According to r2SCAN + transition-state theory with a kT/h prefactor, an O3≡Si• dangling bond near the SiO2/Si(110) interface (4.3 Å into the amorphous SiO2 from interface 2, total charge 0, reaction: Si-H + HCl → Si-Cl + H2) (remark: one path at one site in one model; not checked against measurements) has a log10 of the zero-point-corrected reverse rate per second (at 125 °C) of -19.1 and a log10 of the zero-point-corrected reverse rate per second (at 400 °C) of -5.8.